Computed values

Formula	Case	Theory	Remark	Result	experiment
Mg in place of Ga at the interface of NiAl(001) on GaAs(001)	1.56×10¹⁴ per cm²	r²SCAN	a lone dopant may differ; an idealized interface; this method failed its lab check on Si and Ge	ΔSBH for electrons (doped − undoped) 0.09 eV	-
Cd(0001)/1L ZrS3 junction	-	r2SCAN+rVV10 with HSE06 band edges	this method failed a lab check: a barrier's change between two contacts, against spectra	n-type Schottky barrier height 0.041 eV; p-type Schottky barrier height 1.983 eV	-
GaAs(001)–HfSi interface	-	r²SCAN	-	interface energy E_int 0.96 J m-2	-
a-Hf0.7Si0.3O2 in contact with Ge	-	r²SCAN	a learned potential made the glass; this method failed its lab check	dielectric layer mass density 6.655 g/cm^3; ion-clamped dielectric constant of the insulator 3.374	-
AgScO2(01-12) on Si(110)	-	r2SCAN+rVV10 with HSE06 band edges	-	VBO (film − the substrate) -2.13 eV; CBO (film − the substrate) 0.28 eV	-
Im-3m V(110) on I-42d CuPN2(110)	-	r2SCAN+rVV10	-	d_min (film–substrate) 1.99 Å; dipole potential step across the interface 0.29 eV	-
fcc Co(111)/tetragonal PbTiO3(100) junction	-	r2SCAN+rVV10	-	d_min (film–substrate) 2.01 Å; dipole potential step across the interface 1.11 eV	-
a-Nb0.7Ga0.3O2.2 in contact with Si	-	dielectric-dependent PBE0	a learned potential made the glass; this method failed its lab check	calculated Eg (insulator) 5.667 eV	-
Im-3m Cr(110) on P21/m TaSe3(001)	-	r2SCAN+rVV10	-	work of separation W_sep 2.26 J m-2; d_min (film–substrate) 2.41 Å; contact potential difference (CPD) -0.58 eV	-
Ba0.5Pb0.5TiO3/YAl0.25In0.75O3 on KTaO3(001)	-	a dielectric-dependent hybrid+SOC	this method failed a lab check: barrier for electrons	CBO (second layer − the first layer) 1.925 eV	-
In0.25Ga0.75As/AlAs0.375P0.625 on GaAs(110)	-	HSE06+SOC	-	CBO (second layer − the first layer) 0.098 eV; VBO (first layer − the second layer) 0.912 eV; calculated band gap Eg of the first layer 0.976 eV; calculated band gap Eg of the second layer 1.986 eV	-
GaP(001)–Na interface	-	r2SCAN with HSE06 band edges	this method failed a lab check: a barrier's change between two contacts on one III–V crystal; this method failed a lab check: a barrier's change between two nitrides or other such compounds on Si or Ge	n-type Schottky barrier height 1.02 eV; p-type Schottky barrier height 1.21 eV	Na on GaP: Schottky barrier for holes 1.1 eV ((110) face, laterally homogeneous, image-force corrected, I/V)